Calculated properties

Ni substituting for W at the (211) twin boundary in C11b WSi2, one solute atom per 0.85 nm² by r²SCAN (remark: not checked against measurements) => min E_seg vs. substitutional solute in bulk WSi2 (E_seg < 0: segregation favored) -0.87 eV
Ru substituting for W at the coincidence interface of tetragonal WSi2(110) with Ti-terminated TiN(111), substituting on the most open W site, one solute atom per 0.71 nm², matched at 4:9 surface cells, rotated by 0.2°, TiN strained by 1.2% and 0.4% by r²SCAN (remark: not checked against measurements; an idealized interface, with no sites tried inside the TiN) => solute segregation energy, referenced to a substitutional site in bulk WSi2 (negative values favour segregation) -1.24 eV